Simulation summary

We ran r2SCAN on a Zn atom (bonded to 4 O; 3.03 Å from the defect) at an O vacancy holding one H (charge -1; as H on metal; the missing O was bonded to 3 In and 1 Zn; nearest metals In at 2.1 Å, In at 2.1 Å, In at 2.4 Å, Zn at 2.4 Å and Zn at 3.0 Å) in InGaZnO4 (amorphous) (remark: not checked against measurements; a learned potential made the glass; it may ionize in a larger cell; metals trap two of the electrons, and in HSE06 such forms are almost never as stable as charge +1; without the cell's charged background, about 0.2 eV higher per unit of positive charge; with the core hole its sign may differ) and found that its initial-state contribution to the Zn 1s binding energy shift from the average over Zn atoms in the defect-free film is 0.23 eV and its initial-state contribution to the Zn 1s binding energy shift, referenced to the same atom with no defect present is 0.08 eV.